{"formula": "Li2CoMn3O8 (lithium cobalt manganese oxide)", "sg": "R-3m", "xc": "RPBE", "remark": "doubtful", "density of states N(E) averaged over approximately E_F ± 0.4 eV [states/eV per atom]": 0.277, "degree of spin polarisation around E_F [%]": -86.36}